Simulation summary

When monoclinic CeSnBr6 (space group C2/m, #12) is calculated with r2SCAN+rVV10, the volume is 34.8 Å^3/atom. When tetragonal Cs3Ca2F7 (space group I4/mmm, #139) is calculated with r2SCAN, the elastic tensor component C11 is 90.3 GPa, the elastic tensor component C12 is 21.5 GPa, the elastic tensor component C13 is 22.3 GPa, the elastic tensor component C33 is 75.4 GPa, the elastic tensor component C44 is 12.4 GPa and the elastic tensor component C66 is 20.4 GPa. We ran r2SCAN on tetragonal Mg5Rh4Ir (space group P4/mmm, #123) and found that its elastic tensor component C11 is 200 GPa, its elastic tensor component C12 is 97.9 GPa, its elastic tensor component C13 is 102 GPa, its elastic tensor component C33 is 199 GPa, its elastic tensor component C44 is 83.4 GPa and its elastic tensor component C66 is 84.9 GPa. When monoclinic NaZn2GaCl6 (space group C2/c, #15) is calculated with r2SCAN+rVV10, the VB1–VB2 splitting is 0.07 eV. We ran r2SCAN on hexagonal Hf2Nb3Ru (space group P63/mmc, #194) (remark: metallic, and in good metals electrons carry most of the heat) and found that its Pugh's ratio B/G is 2.65, its longitudinal sound velocity v_L is 4.91 km/s, its transverse elastic wave velocity v_t is 2.46 km/s, its average elastic wave velocity v_m is 2.76 km/s, its Debye temperature is 308 K and its minimum lattice thermal conductivity is 0.77 W/m·K. We ran r2SCAN on Zr3AuN (space group Pm-3m) and found that its elastic tensor component C11 is 318 GPa, its elastic tensor component C12 is 95.7 GPa and its elastic tensor component C44 is 66.3 GPa. When trigonal CaZrPt2Ga2 (space group P-3m1, #164) is calculated with r2SCAN, the Zr 4d electron count per atom (filled states) is 3.0, the centre of gravity of the occupied Zr 4d states with respect to the Fermi energy is -2.81 eV, the Pt 5d electron count per atom (filled states) is 9.0, the centre of gravity of the occupied Pt 5d states with respect to the Fermi energy is -3.50 eV, the Ga 4s electron count per atom (filled states) is 1.3 and the centre of gravity of the occupied Ga 4s states with respect to the Fermi energy is -6.60 eV. We ran r2SCAN on tetragonal La2Pd4ZnGe3 (space group P-4m2, #115) and found that its CIELAB lightness is 76, its a* is 0.00, its b* (CIELAB color) is 9 and its CIELAB chroma C* is 9. When YZrCo8B2 (space group Cmmm) is calculated with r2SCAN, the nearest-neighbour bond length d(Co–B) is 2.03 angstrom, the smallest cobalt–cobalt separation d_min is 2.39 angstrom, the nearest-neighbour bond length d(Y–Co) is 2.79 angstrom and the nearest-neighbour bond length d(Zr–B) is 2.81 angstrom. When rhombohedral CuIn2SbO6 (space group R3, #146) is calculated with r2SCAN, the volume-normalised absorption cross-section of a small spherical particle in water over 400–700 nm is 3.0 μm²/μm³ and the volume-normalised absorption cross-section of a small spherical particle in water over 700–1350 nm is 4.1 μm²/μm³. When trigonal Sr3RhTi2O9 (space group P-3m1, #164) is calculated with r2SCAN, the spectral width of the indefinite-permittivity range is 0.39 eV and the average interband contribution to Im(ε) in the 800–2500 nm range is 0.16. We ran r2SCAN on BaMg2ZnGe (space group I4mm) and found that its volume is 25.2 Å^3/atom. We ran r2SCAN on orthorhombic ZrCu2 (space group Cmcm, #63) and found that its real relative permittivity (n² − k²) at 633 nm is -0.64 and its dielectric loss factor ε″ at 633 nm wavelength is 28. We ran r2SCAN on BaSrGa2Al2 (space group P4mm) (remark: metallic, and in good metals electrons carry most of the heat) and found that its κ_e (Wiedemann–Franz, 300 K) is 20 W/m·K, its Pugh's ratio B/G is 1.27, its longitudinal sound velocity v_L is 3.97 km/s, its transverse elastic wave velocity v_t is 2.46 km/s, its average elastic wave velocity v_m is 2.71 km/s, its Debye temperature is 271 K and its minimum lattice thermal conductivity is 0.56 W/m·K. When Ag3Cr(NH3)6(CN)6·2H2O (space group P-1) is calculated with r2SCAN+rVV10, the electron effective mass is 4.60 m_0. When VMnCo2 (space group P4/mmm) is calculated with r2SCAN, the imaginary part of the interband dielectric function at 3 eV is 22 and the imaginary part of the interband dielectric function at 5 eV is 8.1. When monoclinic HfZr2TiN4 (space group P2/m, #10) is calculated with HSE06, the calculated energy gap is 0.00 eV. When V12Ge3P (space group Pmmm) is calculated with r2SCAN, the mean net atomic charge of V from Bader analysis is 0.49 e, the mean net atomic charge of Ge from Bader analysis is -1.41 e and the mean net atomic charge of P from Bader analysis is -1.66 e. When tetragonal NiPdZn2 (space group P4/mmm, #123) is calculated with r2SCAN, the shear modulus of elasticity is 59.1 GPa, the E-modulus is 158 GPa, the lateral contraction ratio ν is 0.34, the mass per unit volume is 9.63 g/cm^3, the bulk modulus (K) is 165 GPa and the universal anisotropy index A^U is 2.7. When rhombohedral CrGeSe3 (space group R-3, #148) is calculated with r2SCAN+rVV10, the electron mass m* in the basal (ab) plane is 0.46 m_0 and the effective electron mass in the c direction is 0.91 m_0. When cubic RuTe2 is calculated with r2SCAN, the electron effective mass is 0.29 m_0. When triclinic La3AlCrSe7 (space group P1, #1) is calculated with r2SCAN+rVV10, the formation energy from the elements is -1.83 eV per atom. When rhombohedral Mn6VO12 (space group R-3, #148) is calculated with r2SCAN+U, the mass per unit volume is 5.06 g/cm^3. We ran r2SCAN shifted to the HSE06 gap on monoclinic Ca(OH)2 (space group P21/c, #14) and found that its direct optical absorption onset E_onset at 1 μm⁻¹ is 6.38 eV, its calculated absorption edge offset above E_g is 0.08 eV, its direct optical absorption onset E_onset at 10 μm⁻¹ is 7.46 eV, its α at 589 nm (direct transitions only) is 0.00 per μm and its η_max of an ideal 0.5 μm thick solar cell (direct transitions only) is 0.0 %.